Simulation summary

crystal & symmetry & method & atomic volume [A^3/atom] \\
\hline
BiGaZrO5 & No. 55 & r2SCAN+rVV10 & 12.8 \\